First-principles data

We ran PBE0-D3(BJ)//ωB97X-D3(BJ) on the gas-phase ion-pair formation e⁻ + FeOBr2 → FeBr2⁺ + O⁻ + e⁻ (remark: not checked against measurements) and found that its thermochemical threshold at 0 K is 10.50 eV.
We ran ωB97M-V//ωB97X-D3(BJ) on the gas-phase dissociative electron attachment e⁻ + Ir(Me-amd)(C2H4)2 → Ir(Me-amd)(C2H4)⁻ + C2H4 (Me-amd: N,N'-dimethylacetamidinato) (remark: not checked against measurements) and found that its thermochemical threshold at 0 K is 1.08 eV.
We ran ωB97M-V//ωB97X-D3(BJ) on the gas-phase dissociative electron attachment e⁻ + SiH2(SiMe3) → SiH(SiMe3) + H⁻ (remark: not checked against measurements) and found that its thermochemical threshold at 0 K is 2.26 eV.
We ran B2GP-PLYP-D3(BJ)//ωB97X-D3(BJ) on the gas-phase dissociative ionization e⁻ + ReO3Cl → ReO2Cl + O⁺ + 2 e⁻ (remark: not checked against measurements) and found that its thermochemical threshold at 0 K is 19.80 eV.
We ran ωB97M-V//ωB97X-D3(BJ) on the gas-phase ion-pair formation e⁻ + As(tBu) → As⁻ + tBu⁺ + e⁻ (remark: not checked against measurements) and found that its thermochemical threshold at 0 K is 7.88 eV.
We ran PBE0-D3(BJ)//ωB97X-D3(BJ) on the gas-phase dissociative ionization e⁻ + AlH(vinyl) → Al(vinyl)⁺ + H + 2 e⁻ (remark: not checked against measurements) and found that its thermochemical threshold at 0 K is 9.69 eV.
When the dipolar dissociation (DD) channel e⁻ + SnCl2(OH2) → Cl⁻ + [SnCl(OH2)]⁺ + e⁻ (gas phase) is calculated with B2GP-PLYP-D3(BJ)//ωB97X-D3(BJ) (remark: not checked against measurements), the thermochemical threshold at 0 K is 6.88 eV.
We ran ωB97M-V//ωB97X-D3(BJ) on the electron-attachment-induced fragmentation of vapor-phase HfCl4 into HfCl3⁻ and neutral Cl (remark: not checked against measurements) and found that its thermochemical threshold at 0 K is 3.89 eV.
When the gas-phase DEA channel SiF2(NCO) + e⁻ → SiF2⁻ + NCO is calculated with r²SCAN-D4//ωB97X-D3(BJ) (remark: not checked against measurements), the thermochemical threshold at 0 K is 2.74 eV.
When gas-phase NH2⁺ formation via e⁻ + CrO2Cl(NH2) → CrO2Cl + NH2⁺ + 2e⁻ is calculated with ωB97M-V//ωB97X-D3(BJ) (remark: not checked against measurements; unsure, as CCSD(T) disagrees; the double hybrid and the other functionals disagree), the thermochemical threshold at 0 K is 13.81 eV.
We ran ωB97M-V//ωB97X-D3(BJ) on gas-phase OH⁺ formation via e⁻ + ZnF(OH) → ZnF + OH⁺ + 2e⁻ (remark: not checked against measurements) and found that its thermochemical threshold at 0 K is 17.09 eV.
We ran ωB97M-V//ωB97X-D3(BJ) on the gas-phase DEA channel Nb(NH2)5 + e⁻ → Nb(NH2)4⁻ + NH2 (remark: not checked against measurements; a ground state's spin is unsure) and found that its thermochemical threshold at 0 K is 3.03 eV.
When the gas-phase dissociative electron attachment e⁻ + TeEtF → TeF + C2H5⁻ is calculated with PBE0-D3(BJ)//ωB97X-D3(BJ) (remark: not checked against measurements), the thermochemical threshold at 0 K is 2.60 eV.
We ran ωB97M-V//ωB97X-D3(BJ) on the gas-phase ion-pair formation e⁻ + SrBr → Sr⁺ + Br⁻ + e⁻ (remark: not checked against measurements) and found that its thermochemical threshold at 0 K is 6.00 eV.
When the gas-phase electron-impact dissociative ionization e + GeCl2Br → GeCl2⁺ + Br + 2e is calculated with ωB97M-V//ωB97X-D3(BJ) (remark: not checked against measurements), the thermochemical threshold at 0 K is 11.39 eV.
When the gas-phase electron-impact dissociative ionization e + AsH2Br → AsHBr⁺ + H + 2e is calculated with r²SCAN-D4//ωB97X-D3(BJ) (remark: not checked against measurements), the thermochemical threshold at 0 K is 11.72 eV.
When dissociative electron attachment to gas-phase Ag(allyl) yielding allyl⁻ and Ag is calculated with CCSD(T)//ωB97X-D3(BJ) (remark: not checked against measurements), the thermochemical threshold at 0 K is 0.85 eV.
When the gas-phase DEA channel BF(NH3) + e⁻ → B(NH3)⁻ (as loosely bound fragments) + F is calculated with B2GP-PLYP-D3(BJ)//ωB97X-D3(BJ) (remark: not checked against measurements), the thermochemical threshold at 0 K is 3.55 eV.
We ran B2GP-PLYP-D3(BJ)//ωB97X-D3(BJ) on the gas-phase dissociative electron attachment e⁻ + GaMe2(NHMe) → GaMe2 + NHMe⁻ (remark: not checked against measurements) and found that its thermochemical threshold at 0 K is 3.34 eV.
We ran r²SCAN-D4//ωB97X-D3(BJ) on the gas-phase electron-impact dissociative ionization e + MnI2 → MnI⁺ + I + 2e (remark: not checked against measurements; includes a large, rough spin-orbit shift) and found that its thermochemical threshold at 0 K is 10.85 eV.
When the gas-phase ion-pair formation e⁻ + AsHMe → AsMe⁺ + H⁻ + e⁻ is calculated with ωB97M-V//ωB97X-D3(BJ) (remark: not checked against measurements), the thermochemical threshold at 0 K is 10.59 eV.
When the gas-phase dissociative electron attachment e⁻ + SnMe2(OH)2 → SnMe(OH)2⁻ + CH3 is calculated with r²SCAN-D4//ωB97X-D3(BJ) (remark: not checked against measurements), the thermochemical threshold at 0 K is 0.42 eV.
When the polar dissociation of gaseous HOCH2CH2OH under electron impact (positive ion: rearranged CH2CH2OH⁺, negative ion: OH⁻) (parent molecule: ethylene glycol) is calculated with B2GP-PLYP-D3(BJ)//ωB97X-D3(BJ) (remark: not checked against measurements), the thermochemical threshold at 0 K is 8.58 eV.
We ran B2GP-PLYP-D3(BJ)//ωB97X-D3(BJ) on the gas-phase dissociative ionization e⁻ + SbOCl3 → SbOCl2⁺ (rearranged) + Cl + 2 e⁻ (remark: not checked against measurements) and found that its thermochemical threshold at 0 K is 12.02 eV.
We ran B2GP-PLYP-D3(BJ)//ωB97X-D3(BJ) on the gas-phase dissociative electron attachment e⁻ + InMe3 → InMe2 + CH3⁻ (remark: not checked against measurements) and found that its thermochemical threshold at 0 K is 2.67 eV.
When the gas-phase dissociative ionization e⁻ + ZnMe(tBu) → Zn(tBu)⁺ + CH3 + 2 e⁻ is calculated with r²SCAN-D4//ωB97X-D3(BJ) (remark: not checked against measurements), the thermochemical threshold at 0 K is 9.35 eV.
We ran PBE0-D3(BJ)//ωB97X-D3(BJ) on the gas-phase ion-pair formation e⁻ + Hf(iPr)(OMe)3 → Hf(iPr)(OMe)2⁺ (rearranged) + OCH3⁻ + e⁻ (remark: not checked against measurements) and found that its thermochemical threshold at 0 K is 9.29 eV.
We ran ωB97M-V//ωB97X-D3(BJ) on the gas-phase dissociative electron attachment e⁻ + ReO2F3 → ReO2F2⁻ + F (remark: not checked against measurements) and found that its thermochemical threshold at 0 K is 1.24 eV.
When the electron-attachment-induced fragmentation of vapor-phase SF2 into SF⁻ and neutral F is calculated with PBE0-D3(BJ)//ωB97X-D3(BJ) (remark: not checked against measurements), the thermochemical threshold at 0 K is 1.61 eV.
When the electron-attachment-induced fragmentation of vapor-phase CH2 into CH⁻ and neutral H is calculated with ωB97M-V//ωB97X-D3(BJ) (remark: not checked against measurements), the thermochemical threshold at 0 K is 3.06 eV.
We ran ωB97M-V//ωB97X-D3(BJ) on the gas-phase dissociative electron attachment e⁻ + Te(NH2)2 → Te(NH2) + NH2⁻ (remark: not checked against measurements) and found that its thermochemical threshold at 0 K is 1.62 eV.
We ran ωB97M-V//ωB97X-D3(BJ) on the gas-phase dissociative electron attachment e⁻ + Ru(CO)4(NMe3) → Ru(CO)4⁻ + NMe3 (remark: not checked against measurements) and found that its thermochemical threshold at 0 K is -0.65 eV.